First-principles data

Mo₂NiAl₉ in P1, neutral antisite Al on the Mo sublattice (next to 9 Al and 3 Ni), supercell size: 36 atoms by HSE12s -> electronic DOS in a window of about ±0.4 eV centered on the Fermi energy 0.234 states/eV per atom
(010) Nb₂NiAs surface in P2₁/m, d_slab = 5.4 Å by DFT-r2SCAN -> workfunction 3.92 eV
SrPtZn in Pnma, (010) surface, 6.7 Å film by HSE03+SOC -> workfunction 3.19 eV
WAlO₄ in Cmmm, Ag at the W position, 1 of 4 replaced by GAM (remark: doubtful: a missing or small moment may come from starting with too little spin, or none) -> substitution energy E_sub 3.41 eV
HfPdZn4 in P6/mmm, neutral N interstitial, 36-atom cell, from the pure elements by SOGGA11 (remark: doubtful: it includes the strain energy of another functional's geometry) -> formation energy -0.23 eV
PbFAt in P4/nmm by MGGAC -> effective mass of electrons 0.36 mₑ
(100) Ag₂Al surface in P4/nmm, d_slab = 5.7 Å by DFT-r2SCAN -> E_surf 0.90 J/m²
HfNi₄Au in F4̄3m, Co at the Ni position, 1 of 16 replaced by DFT-r2SCAN -> length of lattice vector a 6.757 Å, mean distance between the dopant and its 6 nearest neighbours 2.378 Å, volumetric strain based on volume per atom 0.341 %
Pb2O3 in R-3 by DFT-HSE06 -> calculated VBM–CBM gap 2.01 eV
ThSi2-type yttrium disilicide in I4₁/amd by DFT-HSE06 -> electronic DOS in a window of about ±0.4 eV centered on the Fermi energy 0.321 states/eV per atom
(110) Mg₅PdCu₄ surface in P4/mmm, d_slab = 4.4 Å by DFT-PBEsol -> workfunction 3.64 eV
(110) Ti₅Co₃Al₂ surface in P4/mmm, d_slab = 6.1 Å by DFT-r2SCAN (remark: doubtful) -> E_surf 2.04 J/m²
Hf₃Au₂CuAl₃ in P31m, neutral Al monovacancy, relative to the pure elements, supercell of 27 atoms by MACE-MPA-0 (machine-learned potential) -> formation energy 2.18 eV
TiPd₂In in P6₃/mmc by DFT-HSE06 -> calculated VBM–CBM gap 0.00 eV
gamma-indium monoselenide in R3m, Ta at the Se position (site 2 of 2), 1 of 14 replaced by DFT (LDA) (remark: doubtful: the moment doesn't fit the electron count, so bands are partly filled on this k-mesh) -> total spin moment ms of the cell 0.600 Bohr magnetons, maximum local spin moment 0.241 Bohr magnetons
Ti₂Nb₂CN₃ in C2/m by DFT-r2SCAN -> electronic DOS in a window of about ±0.2 eV centered on the Fermi energy 0.325 states/eV per atom